Calculated properties

| crystal | symmetry | case | theory | result |
|---|---|---|---|---|
| monoclinic PbSnSeTe | P2/m | - | DFT-r2SCAN | lattice constant a 7.685 angstrom; lattice parameter b 4.435 angstrom; length of lattice vector c 7.694 angstrom; ∠(a, c) of the conventional cell 109.4 deg |
| hexagonal WSi<sub>2</sub> | - | Al dopant on a Si site (Al<sub>Si</sub>), sublattice concentration 1/18 | N12 | theoretical electronic gap between occupied and empty levels 0.000 eV |